crystal; symmetry; case; functional; energy difference ΔE with respect to the R-3 ordered configuration [meV per atom]
InGaO3; R3c, no. 161; R3 site ordering, fraction of unlike pairs = 100%; SevenNet-l3i5+D3(BJ) (machine-learned potential); 2.037